Simulation summary

r2SCAN+rVV10 gives glassy (CaO)0.479(Al2O3)0.198(SiO2)0.323 (remark: a learned potential made the glass) a specific heat capacity in the harmonic approximation at 100 K of 0.284 J/g·K, a specific heat capacity in the harmonic approximation at 150 K of 0.443 J/g·K, a specific heat capacity in the harmonic approximation at 200 K of 0.569 J/g·K, a specific heat capacity in the harmonic approximation at 250 K of 0.668 J/g·K, a specific heat capacity in the harmonic approximation at room temperature of 0.746 J/g·K and a specific heat capacity in the harmonic approximation at 400 K of 0.856 J/g·K.